Calculated properties

At the PBE0-D3(BJ)//ωB97X-D3(BJ) (ωB97X-V for some structures) level, the gas-phase formation of Mo(SiCl₃)F₄ and HF from MoF₅ and SiHCl₃ by silylation (remark: not checked against measurements) shows a ΔH‡ (298 K, doublet path, vs. separated reactants) of 134.6 kJ/mol. At the CCSD(T)//ωB97X-D3(BJ) level, the homogeneous gas-phase protolytic reaction between Ga(C₂H₅)I₂ and HI producing GaI₃ and C₂H₆ (remark: the same calculation in ωB97M-V missed its lab check on activation energies; its basis overbinds saddles with such heavy atoms, so the barrier is probably too low) shows an enthalpy of the singlet transition state relative to the separated reactants at 298 K of 44.1 kJ/mol. According to ωB97M-V//ωB97X-D3(BJ), the gas-phase protolysis MnCp2 + CH3CH2OH → Mn(CH3CH2O)Cp + CpH (remark: this method missed its lab check on activation energies; the saddle lies below the separated products; a ground state's spin is unsure) has an activation enthalpy at 298 K (from separated reactants, sextet path) of 27.6 kJ/mol. According to PW6B95-D3(BJ)//ωB97X-D3(BJ), the gas-phase reaction between V(N(CH₃)₂)4 and Si₂H₆ that forms VH(N(CH₃)₂)3 and CH₃N(CH₃)SiH₂SiH₃ (remark: not checked against measurements; the saddle lies below the separated products) has a ΔH‡ (298 K, doublet path, vs. separated reactants) of 36.7 kJ/mol. According to ωB97M-V//ωB97X-D3(BJ), the vapor-phase oxidative addition (OA) step IrH(PF₃)₃ + HCl → IrH₂Cl(PF₃)₃ (remark: this method missed its lab check on activation energies) has an enthalpy of the singlet transition state relative to the separated reactants at 298 K of -2.4 kJ/mol. At the PW6B95-D3(BJ)//ωB97X-D3(BJ) level, the gas-phase protolysis Al(C2H5)Cl2 + HCl → AlCl3 + C2H6 (remark: the same calculation in ωB97M-V missed its lab check on activation energies) shows an enthalpy of the singlet transition state relative to the separated reactants at 298 K of 6.4 kJ/mol. At the PW6B95-D3(BJ)//ωB97X-D3(BJ) level, the bimolecular gas-phase exchange SiH(OCH₃)₃ + BH₃ → SiH₂(OCH₃)₂ + BH₂OCH₃ (remark: not checked against measurements) shows an enthalpy of the singlet transition state relative to the separated reactants at 298 K of -17.8 kJ/mol. According to PW6B95-D3(BJ)//ωB97X-D3(BJ), the gas-phase protolysis MoH2Cp2 + HN(CH3)2 → MoH(N(CH3)2)Cp2 + H2 (remark: the same calculation in ωB97M-V missed its lab check on activation energies) has an enthalpy of the singlet transition state relative to the separated reactants at 298 K of 267.4 kJ/mol. According to ωB97M-V//ωB97X-D3(BJ), the homogeneous gas-phase protolytic reaction between Mo(CH₂CHCH₂)₄ and HCOOH producing Mo(CH₂CHCH₂)₃(HCOO) and CH₃CHCH₂ (remark: this method missed its lab check on activation energies; part of the path wasn't followed, so the barrier may be higher) has an enthalpy of the singlet transition state relative to the separated reactants at 298 K of 93.7 kJ/mol. According to ωB97M-V//ωB97X-D3(BJ), the gas-phase oxidative addition RhCp + H2S → RhHCp(SH) (remark: this method missed its lab check on activation energies; spin-contaminated) has an enthalpy of the singlet transition state relative to the separated reactants at 298 K of -53.7 kJ/mol. At the r2SCAN-D4//ωB97X-D3(BJ) level, the vapor-phase abstraction reaction of Nb(CH₃)₃Cl₂ with hydrogen atoms producing Nb(CH₂)(CH₃)₂Cl₂ and H₂ (remark: the same calculation in ωB97M-V missed its lab check on activation energies) shows a ΔH‡ (298 K, doublet path, vs. separated reactants) of -6.9 kJ/mol. According to r2SCAN-D4//ωB97X-D3(BJ), the homogeneous gas-phase protolytic reaction between SnH₂(CH₃)₂ and H₂ producing SnH₃(CH₃) and CH₄ (remark: the same calculation in ωB97M-V missed its lab check on activation energies) has an enthalpy of the singlet transition state relative to the separated reactants at 298 K of 259.5 kJ/mol. At the PBE0-D3(BJ)//ωB97X-D3(BJ) level, the homogeneous gas-phase protolytic reaction between MoOCl₂I₂ and HI producing MoOClI₃ and HCl (remark: the same calculation in ωB97M-V missed its lab check on activation energies) shows an enthalpy of the singlet transition state relative to the separated reactants at 298 K of 26.8 kJ/mol. According to PW6B95-D3(BJ)//ωB97X-D3(BJ), the gas-phase protolysis Ni(CH2CHCH2)Cp + HBr → NiCpBr + CH3CHCH2 (remark: the same calculation in ωB97M-V missed its lab check on activation energies) has an enthalpy of the singlet transition state relative to the separated reactants at 298 K of 55.4 kJ/mol. At the PW6B95-D3(BJ)//ωB97X-D3(BJ) level, the AlF₂ + GeH₃F abstraction channel of the gas-phase AlF₃ + GeH₃ reaction (remark: the same calculation in ωB97M-V missed its lab check on activation energies; the saddle lies below the separated products) shows a ΔH‡ (298 K, doublet path, vs. separated reactants) of 44.8 kJ/mol. At the PW6B95-D3(BJ)//ωB97X-D3(BJ) level, the homogeneous gas-phase protolytic reaction between BCl₃ and PH₃ producing BCl₂PH₂ and HCl (remark: the same calculation in ωB97M-V missed its lab check on activation energies) shows an enthalpy of the singlet transition state relative to the separated reactants at 298 K of 128.2 kJ/mol. At the PBE0-D3(BJ)//ωB97X-D3(BJ) level, vapor-phase SiF₂ insertion into a bond of GeH₄ producing GeH₃SiHF₂ (remark: the same calculation in ωB97M-V missed its lab check on activation energies) shows an enthalpy of the singlet transition state relative to the separated reactants at 298 K of 106.6 kJ/mol. According to PW6B95-D3(BJ)//ωB97X-D3(BJ), the homogeneous gas-phase protolytic reaction between Si(CH₃)₃(NH₂) and NH₃ producing Si(CH₃)₂(NH₂)₂ and CH₄ (remark: the same calculation in ωB97M-V missed its lab check on activation energies) has an enthalpy of the singlet transition state relative to the separated reactants at 298 K of 190.3 kJ/mol. At the ωB97M-V//ωB97X-D3(BJ) level, the homogeneous gas-phase protolytic reaction between GaH(C₂H₅)₂ and H₂ producing GaH₂(C₂H₅) and C₂H₆ (remark: this method missed its lab check on activation energies) shows an enthalpy of the singlet transition state relative to the separated reactants at 298 K of 126.7 kJ/mol. At the ωB97M-V//ωB97X-D3(BJ) level, the gas-phase reaction Hf(CH3O)(MeCp)2(CH3) + HOSiH2OSiH2OH → Hf(OSiH2OSiH2OH)(CH3O)(MeCp)2 + CH4 (path: direct proton transfer from the second OH; second reactant: a molecular model of a pair of neighbouring silanols; surface modeled: silica) (remark: not checked against measurements) shows an enthalpy of the singlet transition state relative to the separated reactants at 298 K of -3.0 kJ/mol. According to PW6B95-D3(BJ)//ωB97X-D3(BJ), the homogeneous gas-phase protolytic reaction between Ti(CH₃)Cl₃ and CH₃OH producing Ti(CH₃O)Cl₃ and CH₄ (remark: the same calculation in ωB97M-V missed its lab check on activation energies) has an enthalpy of the singlet transition state relative to the separated reactants at 298 K of 33.8 kJ/mol. According to ωB97M-V//ωB97X-D3(BJ), the SiH(CH₂)(CH₃)₂ + NH₃ abstraction channel of the gas-phase SiH(CH₃)₃ + NH₂ reaction (remark: this method missed its lab check on activation energies) has a ΔH‡ (298 K, doublet path, vs. separated reactants) of 33.0 kJ/mol. According to PW6B95-D3(BJ)//ωB97X-D3(BJ), the gas-phase formation of VO(SiCl₃)Cl₂ and SiCl₄ from VOCl₃ and Si₂Cl₆ by silylation (remark: not checked against measurements) has an enthalpy of the singlet transition state relative to the separated reactants at 298 K of 193.5 kJ/mol. At the CCSD(T)//ωB97X-D3(BJ) level, the gas-phase oxidative addition RhCl(CO)2 + HBr → RhHBrCl(CO)2 (remark: the same calculation in ωB97M-V missed its lab check on activation energies; its basis overbinds saddles with such heavy atoms, so the barrier is probably too low) shows an enthalpy of the singlet transition state relative to the separated reactants at 298 K of -38.9 kJ/mol. At the PW6B95-D3(BJ)//ωB97X-D3(BJ) level, Ir(acac)(CO)₂ + PH₃ → Ir(PH₂)(CO)₂ + Hacac (gas phase) (Hacac: acetylacetone (enol), acac: acetylacetonate) (remark: the same calculation in ωB97M-V missed its lab check on activation energies; the saddle lies below the separated products) shows an enthalpy of the singlet transition state relative to the separated reactants at 298 K of 61.3 kJ/mol. According to ωB97M-V//ωB97X-D3(BJ), the homogeneous gas-phase protolytic reaction between RuCl₂(CO)₃ and HCOOH producing Ru(HCOO)Cl(CO)₃ and HCl (remark: this method missed its lab check on activation energies) has an enthalpy of the singlet transition state relative to the separated reactants at 298 K of -42.6 kJ/mol. According to PW6B95-D3(BJ)//ωB97X-D3(BJ), the gas-phase protolysis Hf(N(CH3)2)4 + (CH3)3CNH2 → Hf((CH3)3CNH)(N(CH3)2)3 + HN(CH3)2 (remark: the same calculation in ωB97M-V missed its lab check on activation energies) has an enthalpy of the singlet transition state relative to the separated reactants at 298 K of 6.0 kJ/mol. At the PW6B95-D3(BJ)//ωB97X-D3(BJ) level, the gas-phase reaction of Ti(N(CH₃)₂)4 with H₂O₂ to form Ti(N(CH₃)₂)3(OOH) and HN(CH₃)₂ (remark: the same calculation in ωB97M-V missed its lab check on activation energies; part of the path wasn't followed, so the barrier may be higher) shows an enthalpy of the singlet transition state relative to the separated reactants at 298 K of -21.4 kJ/mol. At the PBE0-D3(BJ)//ωB97X-D3(BJ) level, the homogeneous gas-phase protolytic reaction between Nb(NH₂)₂Cl₃ and NH₃ producing Nb(NH₂)₃Cl₂ and HCl (remark: the same calculation in ωB97M-V missed its lab check on activation energies; the saddle lies below the separated products) shows an enthalpy of the singlet transition state relative to the separated reactants at 298 K of 19.9 kJ/mol. According to ωB97M-V//ωB97X-D3(BJ), the homogeneous gas-phase protolytic reaction between Ti(CH₃O)I₃ and CH₃OH producing Ti(CH₃O)₂I₂ and HI (remark: this method missed its lab check on activation energies) has an enthalpy of the singlet transition state relative to the separated reactants at 298 K of 7.5 kJ/mol. According to ωB97M-V//ωB97X-D3(BJ), the gas-phase ligand exchange via proton transfer Ga(CH₃)₃ + CH₃C(O)OH → Ga(CH₃C(O)O)(CH₃)₂ + CH₄ (remark: this method missed its lab check on activation energies) has an enthalpy of the singlet transition state relative to the separated reactants at 298 K of -30.6 kJ/mol. According to ωB97M-V//ωB97X-D3(BJ), the O-transfer channel of the gas-phase RhH(PF₃)₃ + N₂O reaction leading to RhH(O)(PF₃)₃ + N₂ (remark: this method missed its lab check on activation energies; a far lower saddle may exist) has an enthalpy of the singlet transition state relative to the separated reactants at 298 K of 171.7 kJ/mol.